An N atom (bonded to 3 Si at 1.72 to 1.73 Å; 2.8 Å from the defect's centre; 3.5 Å into the amorphous Si3N4 from the interface at the Ga face (0001) of GaN) at an N vacancy (charge +3; 5.1 Å into the amorphous Si3N4 from the interface at the Ga face (0001) of GaN) in a stack of Si3N4/GaN structure with polar interfaces was studied in r2SCAN ΔSCF on HSE06 geometries (remark: atoms' shifts narrowly missed their lab check; one small model of the interface; includes a wider rearrangement of the stack; a lower structure may be missing), where its ΔEB(N 1s) relative to the same atom in the defect-free system equals 1.11 eV.